Calculated properties

GaN, pair made of gallium-site beryllium and gallium-site beryllium, charge -1, spin 1/2, about Cs symmetry, nucleus: Ga with 4 N at 1.95 Å, 5.13 Å from the atom with the most spin by DD-PBE0 on HSE06 geometries (remark: the isotropic part lacks core polarization) => gallium-69 contact hyperfine constant 2.57 MHz, ⁶⁹Ga anisotropic hyperfine parameter b (A∥ = a + 2b) 1.40 MHz
β-Ga₂O₃ (C2/m, no. 12), gallium-site tungsten, charge +1, spin 1, on the Ga site with 6 O at a mean 2.00 Å, about C1 symmetry, nucleus: Ga with 4 O at 1.83 to 1.85 Å, 3.38 Å from the atom with the most spin by PBEsol on HSE06 geometries (remark: the isotropic part lacks core polarization) => gallium-69 contact hyperfine constant 55.3 MHz, ⁶⁹Ga anisotropic hyperfine parameter b (A∥ = a + 2b) 1.54 MHz